Simulation summary

| Formula | Symmetry | Case | Theory | Remark | Result |
|---|---|---|---|---|---|
| the gas-phase ligand exchange WH3Cl3 + BH3 → WH4Cl2 + BH2Cl | - | - | ωB97X-D3(BJ) | - | r(W–H) for the bond formed in the first product 1.67 angstrom; Mayer bond order of the new W-H bond in the first product 0.90; Hirshfeld atomic charge of tungsten in product 1 0.42 e |
| amorphous In-Zn oxide (In:Zn = 5:1) | - | O atom (bonded to 4 In; 3.88 Å from the defect) at interstitial H (charge +1; as a hydroxyl; nearest metals Zn at 2.5 Å, In at 2.6 Å, In at 2.6 Å, In at 3.0 Å and Zn at 3.2 Å) | DFT (r2SCAN) | not checked against measurements; a learned potential made the glass; without the cell's charged background, about 0.2 eV higher per unit of positive charge; with the core hole its sign may differ | initial-state O 1s core-level binding energy shift relative to the O average in the defect-free film -0.10 eV; O 1s binding energy shift without final-state effects, relative to the same atom in the absence of the defect 0.10 eV |
| otherwise clean GaAs(110) | - | reaction H* + H* → H2(g) (recombinative desorption) at two top atoms that face each other across a trough (Ga-H and As-H), 1.35 nm² cell | HSE06-D3(BJ)//r²SCAN+rVV10 | r2SCAN+rVV10 missed its lab check on barriers | forward reaction barrier, Ea,fwd 0.73 eV; ΔE‡_rev (adsorbed products) 1.02 eV |
| bare Ge(100) surface with buckled (asymmetric) dimers ordered p(2×2) | - | reaction ZnEt2 → ZnEt* + Et* (dissociative adsorption), surface cell area 1.28 nm² | r²SCAN+rVV10 | - | r(Zn-Ge), bond formed, in the product geometry 2.36 angstrom; r(C-Ge), bond formed, in the product geometry 1.98 angstrom |
| BN | P63/mmc | layered hexagonal structure, in tension along [2-1-10], other stresses relaxed | r²SCAN+rVV10 | - | volume strain εV in tension at ε = 15% 10.3 %; volume strain εV in tension at ε = 17.5% 10.9 %; volume strain εV in tension at ε = 18.8% 12.5 %; volume strain εV in tension at ε = 20% 12.7 %; volume strain εV in tension at ε = 22.5% 13.5 % |
| O_i in amorphous InGaZnO4 | - | site hosting a peroxide anion at net defect charge 0, cation–O distances 1.88 Å (Ga) and 2.07 Å (Zn) for one atom, 2.00 and 2.22 Å (both Zn) for the other, electron chemical potential at the CBM, ½O2 reference state | DFT (r2SCAN) | a learned potential made the glass; not checked against measurements, and a related check on crystals missed; a single hole may be bound too weakly; one site in one model; includes a lasting rearrangement of the glass; a lower form of another sort isn't counted | E_f (q = -1) 0.05 eV |
| Co substituted for Mo at the coincidence interface of tetragonal MoSi2(110) and the Si-terminated 3C-SiC(111) surface | - | Γ = 1/0.71 atoms/nm², 4:9 interface supercell, twisted by 0.1°, SiC lattice strained -2% and -2.3% | DFT (r2SCAN) | this method missed its lab check; an idealized interface, with no sites tried inside the SiC | change in ideal work of separation per segregant atom, Rice-Wang thermodynamic model, segregant on the MoSi2 fracture surface (negative if embrittling) -0.35 eV; W_sep(segregated) − W_sep(clean) per unit area, solute on the MoSi2 fracture surface -0.08 J/m2 |
| deposition of HfSi2(s) from HfBr4(g) and 4 SiH2Cl2(g), releasing 2 SiBr2(g) and 8 HCl(g) | - | - | optB88-vdW//rev-vdW-DF2 | this method missed its lab check, putting depositions too far uphill | ΔE_elec of reaction 10.04 eV; reaction free energy at 200 °C with each gas at 1 bar 6.74 eV; reaction free energy at 300 °C with each gas at 1 bar 6.10 eV; reaction free energy at 400 °C with each gas at 1 bar 5.46 eV |
| gas-phase abstraction Ru(CH2CHCH2)2(cod) + H → Ru(cyclo[CH2CH2CHCHCH2CHCHCH])(CH2CHCH2)2 + H2 | - | cod: 1,5-cyclooctadiene | ωB97M-V//ωB97X-D3(BJ) | - | Eckart-barrier tunneling enhancement factor at the highest saddle point at 100 °C 3; Eckart-barrier tunneling enhancement factor at the highest saddle point at 200 °C 2; Eckart-barrier tunneling enhancement factor at the highest saddle point at 300 °C 1.6; Eckart-barrier tunneling enhancement factor at the highest saddle point at 400 °C 1.4 |
| bixbyite In2O3 | - | zinc-for-indium substitution, In(C2) site, charge 0, 1 unpaired electron, defect density 1×10^20 cm^-3 | PBEsol (partly with r²SCAN force constants) + T-matrix and Boltzmann transport | the same calculation in r2SCAN missed its lab check; leaves out scattering by the defect's spin or reorientation; the change in the bonds probably reaches beyond the atoms calculated; sensitive to a small gap between the defect's levels | lattice thermal conductivity κL at 300 K for a boundary mean free path of 20 nm 3.41 W/(m K); lattice thermal conductivity κL at 300 K for a boundary mean free path of 100 nm 5.63 W/(m K); lattice thermal conductivity κL at 300 K for a boundary mean free path of 1000 nm 9.43 W/(m K) |
| zinc-blende SiC | - | vanadium-for-silicon substitution, 3C polytype, charge 0, spin 1/2, about D2d symmetry, nucleus: Si with 4 C at 1.87 to 1.89 Å, 3.1 Å from the atom with the most spin, mean of 8 alike | PBEsol on HSE06 geometries | not a gapped ground state in this method; the isotropic part lacks core polarization | ²⁹Si a_iso -20.9 MHz; ²⁹Si dipolar hyperfine coupling T (A∥ = a_iso + 2T) -1.05 MHz |
| CoI2 adsorbed on the Co/Si-terminated CoSi2(110) surface | - | - | rev-vdW-DF2 | this method missed its lab check on binding energies | harmonic-oscillator adsorption free energy at 10 Pa, 200 °C -2.66 eV; harmonic-oscillator adsorption free energy at 10 Pa, 300 °C -2.38 eV; harmonic-oscillator adsorption free energy at 10 Pa, 400 °C -2.11 eV |
| TS for inward diffusion of N at Al-terminated NiAl(100) | - | 10.6 atoms of N per nm² adsorbed (7 per cell), weakest-bound atom between its most favourable site at most 2.15 Å below the surface and its most favourable site 2.15–4.3 Å below, the others remaining on the surface | rev-vdW-DF2 | - | Δz of N from the topmost clean-surface atoms (positive outward) -0.01 angstrom; nearest N–N distance for the N atom 1.51 angstrom; r(N–nearest Al) 1.82 angstrom; r(N–nearest Ni) 1.84 angstrom; distance from N to its nearest N neighbor in the adlayer 1.51 angstrom; q_Bader(N) -1.22 e |
| the aqueous cleavage of the Ga-O bond of Ga(OH)2(H2O)-OSi(OH)3 (a cluster model of a silicate of Ga) by H3PO4 | - | 3 further explicit waters, etchant at 1 mol/L, a path on which the metal first binds the new group | ωB97M-V/SMD//B3LYP-D4 | this method missed its lab check; includes the metal's uptake of water; the metal may hold too few waters; forms with a further bridge, which can be much lower, were left out | reactant complex (RC) electronic energy relative to infinitely separated reactants -110.2 kJ mol⁻¹; E_elec rel. to isolated reactants (TS1, Ga-O formation/H transfer) -73.4 kJ mol⁻¹; electronic energy of INT1 (scissile bond intact, new group other than water bound to the metal) relative to the isolated reactants -88.1 kJ mol⁻¹; Eel(TS2, H transfer) − Eel(separated reactants) -74.2 kJ mol⁻¹; ΔE_elec (separated reactants → Int2, bond intact, new metal-bound group other than H2O) -135.1 kJ mol⁻¹; TS3 electronic energy (H transfer, vs. free reactants) -110.6 kJ mol⁻¹ |
| MgZnSe2 | P-4m2 | Zr on Mg's site, an ordered alloy | r²SCAN+rVV10 | - | Bader charge of the Zr atom in charge state +2 2.02 e; Bader charge of the Zr atom in charge state +1 1.74 e; Bader charge of the Zr atom in charge state 0 1.42 e |
| gas-phase formation of WBrCl5 and HCl from WCl6 and HBr by protonolysis | - | - | ωB97X-D3(BJ) | - | length of the reacting W–Cl bond in the first reactant 2.27 angstrom; W–Cl Mayer bond order in the first reactant (reacting bond) 1.17; Hirshfeld partial charge on the W atom of the first reactant 0.57 e; R_H–Br (reacting bond in reactant 2) 1.42 angstrom; MBO of the reacting H–Br bond in reactant 2 0.99 |
| orthorhombic ZrSi2 | Cmcm | ruthenium-for-zirconium substitution, chemical potentials bounded by the elemental phases or spontaneous vacancy formation, competing compounds not considered | PBEsol on r²SCAN geometries | not checked against measurements | Ru impurity formation energy in the Zr-rich limit, referenced to bulk Ru 2.73 eV; Ru impurity formation energy in the Si-rich limit, referenced to bulk Ru 0.46 eV |
| adsorbed RuCl2(CO)3 on Al-terminated RuAl(100) carrying 13.0 pre-adsorbed H per nm² | - | 1.07 nm² surface supercell | RPBE//rev-vdW-DF2 | the same calculation in rev-vdW-DF2 missed its lab check on clean surfaces; the layer rearranges into a higher form than its reference, and a lower one may exist; it may split as it lands | E_ads (negative if bound) -2.98 eV |
| α-cristobalite SiO2(101) with 2.4 OSiMe3 and 2.4 OH per nm² | - | band of the symmetric C-H stretch of CH3 bonded to Si (the lower in wavenumber of 2 such; one mode per cell) at the reacting site after the step O-H* + HfCl4 → O-HfCl3* + HCl, 1.6 nm² cell | rev-vdW-DF2 | such values missed their lab check in r2SCAN+rVV10; one of several forms of this termination; the product may have lower forms | wave number (harmonic) 2893 cm^-1 |
| half-monolayer (2×1) phase of O in triply coordinated sites on Mo(110) | - | surface O atom (bonded to 3 Mo, and to Mo of the adsorbate; 0.1 Å above the adsorbate-free surface's top heavy atom) beside intact adsorbed MoOCl4, surface coverage 0.89 nm⁻² | PBEsol ΔSCF on r²SCAN+rVV10 geometries | its lab check passed, but had no case like this; partly dissociated, with a bond stretched by over 18%; at best metastable, as a reacted form is lower | BE(O 1s) relative to the Fermi edge with single-line experimental calibration 530.75 eV |
| amorphous Ga-Zn-O with Ga:Zn = 1:5 | - | O atom (bonded to 3 Zn; 2.86 Å from the defect) at interstitial H (charge +1; as a hydroxyl; nearest metals Ga at 2.5 Å, Zn at 2.6 Å, Zn at 2.9 Å, Zn at 2.9 Å and Zn at 3.0 Å) | DFT (r2SCAN) | not checked against measurements; a learned potential made the glass; without the cell's charged background, about 0.2 eV higher per unit of positive charge; with the core hole its sign may differ | initial-state O 1s core-level binding energy shift relative to the O average in the defect-free film -0.36 eV; O 1s binding energy shift without final-state effects, relative to the same atom in the absence of the defect 0.18 eV |
| bare Ru(0001) | - | one impact of a neutral 25 eV Cl atom, incident along the normal, on a line that passes 0.77 Å from Ru at the top and 1.30 Å from Ru 2.0 Å below the top, slab at 0 K, depths below the host's highest atom, negative above it | r²SCAN molecular dynamics | one trajectory, not a mean | change in potential energy ΔU at t = 114.4 fs 10.99 eV; change in potential energy ΔU at t = 156.4 fs 7.77 eV |
| elementary step SiHCl3* → SiHCl2* + Cl* on RuSi(110) (CsCl structure, Ru/Si termination) precovered with 12.3 O nm⁻² | - | 0.97 nm² surface supercell | harmonic transition-state theory on r²SCAN+rVV10//rev-vdW-DF2 | the same calculation in rev-vdW-DF2 missed its lab check on clean surfaces' barriers; the surface itself rearranges; the layer rearranges into a lower form than its reference; the layer has a lower arrangement that the search missed; the barrier may be too high, as the path starts above the reactants' lowest state; counts from the reactant's rearranged layer; the top may be too high, as its layer is in a higher form than the reactant's; the search may have missed a lower arrangement of the layer; may include a further rebuilding of the surface | log10 kf(200 °C) in s⁻¹ -21.5; log10 kf(300 °C) in s⁻¹ -15.7; log10 kf(400 °C) in s⁻¹ -11.6 |
| splitting of surface-bound SiH3Cl into adsorbed SiH2Cl and one hydrogen adatom on the silicon-terminated (112) face of tetragonal MoSi2 precovered with 19.4 molybdenum atoms per square nanometer | - | 1.24 nm² surface supercell | rev-vdW-DF2 | this method missed its lab check on clean surfaces' barriers; an adsorbed state may be short-lived; the path may rise further; only an estimate, as no saddle converged | reverse activation barrier from the separately adsorbed products 2.53 eV |